Compound  Space group  Case  Theory  Remark  Substitutional energy [eV]
Ti5Sn3  #193  Lu_Sn center, 1 in 12  r2SCAN meta-GGA  -  2.6
Ca6YSe8  I4/mmm  Cd substituting for Ca, 1 in 12  HSE06 hybrid DFT  -  3.4
wolframite-type indium vanadate  -  Hg_In center, 1 in 4  SOGGA11  doubtful: it includes the strain energy of another functional's geometry  4.3
AuAs2F12  #2  Se_F center (site 5 of 6), 1 in 24  OFR2  doubtful: it includes the strain energy of another functional's geometry  2.2
Hg4ZnSeTe4  #82  Cd_Hg center, 1 in 12  DFT (PBEsol)  -  -0.5
Cd8SeTe7  #156  Bi_Te center (site 1 of 7), 1 in 21  DFT-LDA  doubtful: it includes the strain energy of another functional's geometry  1.8
La3InO6  #36  Pb_In center, 1 in 4  r2SCAN meta-GGA  -  2.2
MgPtPdAu  #47  Cd_Mg center, 1 in 8  PET-OMAD-S (machine-learned potential)  -  1.2
Cu2ZnSnSe4  I-42m  C substituting for Se, 1 in 16  r2SCAN+rVV10  -  4.0
Cd6S5Se  R3  Ga substituting for Cd (site 1 of 4), 1 in 12  r2SCAN meta-GGA  doubtful  1.2
Ti2InN  #194  B_N center, 1 in 8  HSE06 hybrid DFT  -  1.9
ZnGa3Al12  #123  In_Al center (site 3 of 5), 1 in 24  r2SCAN+SOC  -  0.7
SrCa2Ga2  #127  La_Sr center, 1 in 6  DFT (PBEsol)  doubtful  0.0
AlB5N6  C2  Ge substituting for B (site 2 of 3), 1 in 20  DFT (PBEsol)  doubtful: the cell isn't fully relaxed  5.7
B2 cobalt monosilicide  -  Fe_Si center, 1 in 16  DFT (PBEsol)  -  0.4
Ti4SnTe8  #166  Sb_Te center (4-fold site), 1 in 16  HSE06 hybrid DFT  doubtful: it includes the strain energy of another functional's geometry  0.6